When a Ge–Y defect pair (Ge_Al–Y_Al) in wurtzite aluminum nitride (charge state 0, total spin 1/2, approximate point group C1) is calculated with DD-PBE0 on HSE06 geometries (remark: this charge is never the stable one), the spin population summed over all Al atoms is 0.14 electrons, the spin population summed over all Ge atoms is 0.27 electrons, the spin population summed over all N atoms is 0.47 electrons and the spin population summed over all Y atoms is 0.12 electrons.